Computed values

low-density amorphous InGaZnO4 (5.53 g/cm³), Ga atom (bonded to 4 O at 1.82 to 1.86 Å), non-defective cell, melt-quench realization 2 by r2SCAN (remark: such values missed their lab check; a learned potential made the glass; the sign means little, as η is near 1) => quadrupole coupling C_Q of ⁷¹Ga -12.5 MHz, field-gradient asymmetry η 0.98